Simulation summary

* Ca2Rh3As (R-3m, #166), +0.5% biaxial strain parallel to (0001): hybrid DFT (HSE06) calculated bandgap 0.00 eV
* Hg2MgTe3 (Imm2, #44): hybrid DFT (HSE06) calculated bandgap 0.96 eV
* ordered TaGe0.25Sn0.75 (Cm, #8): DFT (r2SCAN) calculated bandgap 0.00 eV
* Cs2Y2MgZnSe6 (Amm2, #38): r2SCAN0 calculated bandgap 4.27 eV